Simulation summary

DFT-r2SCAN predicts that CoZn2Si (space group P21) has a density ρ of 7.35 g/cm^3 and an electronic DOS g(EF) of 0.22 per eV per atom. DFT-r2SCAN gives ThGaSi (space group P-4m2) a density ρ of 8.55 g/cm^3, an energy above the convex hull of competing phases of 18 meV atom⁻¹, a cohesive energy (E_coh) of 5.15 eV per atom and an electronic DOS g(EF) of 0.66 per eV per atom. HSE06 with spin-orbit coupling gives ThTe2 (thorium ditelluride) (space group Immm) a SOC-induced band gap narrowing (HSE06) of 0.00 eV. DFT-r2SCAN gives BaCrMoTe4 (space group P1) (remark: the magnetic order is undecided) a maximum local moment m_max of 3.36 μB, a net magnetization of 0.15 T, an abs(P(EF)) of 29 % and an energy by which FM order is favored over the best competing order of 0.0 meV per magnetic atom. DFT-r2SCAN predicts that YNbF6 (space group P21/m) has a density ρ of 4.13 g/cm^3, an energy above the convex hull of competing phases of 44 meV atom⁻¹ and a cohesive energy (E_coh) of 5.74 eV per atom. r²SCAN+U gives CrMoO3 (space group R3c) a calculated bandgap energy of 1.89 eV. DFT-r2SCAN gives La2Ge2VN5 (space group C2) a formation energy from the elements of -0.93 eV per atom. DFT-r2SCAN gives Au2TiSi (space group P4/nmm) a V/N of 16.7 Å³ per atom. DFT-r2SCAN predicts that Ti6Ge (space group P21/m) has a maximum local moment m_max of 0.76 μB, a net magnetization of 0.00 T and an abs(P(EF)) of 0.00 %. r²SCAN+rVV10 predicts that MgTe (magnesium telluride) (space group Cmc21) has a density ρ of 4.11 g/cm^3, an energy above the convex hull of competing phases of 65 meV atom⁻¹ and a cohesive energy (E_coh) of 3.12 eV per atom. As measured, MgTe (phase not stated) has a density of 3.86 g/cm³ and a cohesive energy of 2.86 eV per atom (heats of formation). r²SCAN+U predicts that Li4Cr3Nb2V3O16 (space group Cm) has a maximum local moment m_max of 2.40 μB, a net magnetization of 0.00 T and an energy by which FM order is favored over the best competing order of -24 meV per magnetic atom. DFT-r2SCAN predicts that HfTiCr3As5 (space group R3m) has a density ρ of 7.18 g/cm^3, an energy above the convex hull of competing phases of -1 meV atom⁻¹, a cohesive energy (E_coh) of 4.27 eV per atom and an electronic DOS g(EF) of 0.29 per eV per atom. DFT-r2SCAN gives Pt4Ge5 (space group Pmn21) a V/N of 17.5 Å³ per atom. DFT-r2SCAN gives Nb6Si5 (space group Ibam) (NM calculation) a formation energy from the elements of -0.63 eV per atom. DFT-r2SCAN gives the Ti3Mn2N (0001) surface (space group R32) a specific surface energy of 2.21 J/m^2. DFT-r2SCAN gives Ca3TiOS4 (space group P1) a formation energy from the elements of -2.38 eV per atom. rev-vdW-DF2 gives Sc2CrCo3 (space group P63/mmc) a V/N of 13.4 Å³ per atom. r²SCAN+DMFT at 600 K with a fixed double counting, paramagnetic gives Ti2WCo9 (space group P-3m1) (double counting: fixed, bands: r2scan, kelvin: 600) a DMFT gap in the paramagnetic phase of 0.0 eV, a DMFT quasiparticle mass enhancement m*/mb of 1.40, a largest long-lived local moment along one axis in paramagnetic DMFT of 0.17 μB and a maximum DMFT instantaneous local moment √⟨m_z²⟩ of 1.58 μB. DFT-r2SCAN gives the brookite titanium dioxide (001) surface (space group Pbca) a specific surface energy of 1.05 J/m^2. In the lab, TiO2 (brookite, Pbca) shows a mean surface energy of 1 J/m² (calorimetry). r²SCAN+rVV10 predicts that PO2 (space group Pnma) has a formation energy from the elements of -2.01 eV per atom. DFT-r2SCAN gives the TaNiSn (210) surface (space group F-43m) (NM calculation) (remark: perhaps lowered by a distortion) a specific surface energy of 1.47 J/m^2. r²SCAN+rVV10 gives Nb2SeS2 (space group C2221) (no spin) a formation energy from the elements of -1.20 eV per atom. DFT-r2SCAN predicts that Sr2SnWO6 (space group P-62c) has a V/N of 13.2 Å³ per atom. DFT-r2SCAN predicts that LaCu2InO5 (space group P-1) has a maximum local moment m_max of 0.61 μB, a net magnetization of 0.03 T and an energy by which FM order is favored over the best competing order of -45 meV per magnetic atom. DFT-r2SCAN gives the Cs2AuBi (110) surface (space group Cmcm) a specific surface energy of 0.24 J/m^2. DFT-HSE06 gives Mg2(CH2O2N)(BO3) (space group Ama2) a calculated bandgap energy of 6.12 eV. r²SCAN+rVV10 gives AlO(NO3) (space group P21/c) a calculated direct gap Eg^dir of 3.99 eV. DFT-r2SCAN predicts that the VRhGe (201) surface (space group Pnma) has a work function of 4.29 eV. r²SCAN+rVV10 predicts that OsSe6 (space group C2/c) has a net spin moment of 0.00 μB per atom. DFT-r2SCAN gives Ca2RuIn (space group C2/m) a net spin moment of 0.00 μB per atom. r²SCAN+U gives the (011) surface of NiTeO4 (space group P21/c) a VBM depth below vacuum of 7.57 eV. DFT-PBEsol predicts that the (110) surface of LaCr2Th2N6 (space group I4/mmm) has a specific surface energy of 1.50 J/m^2.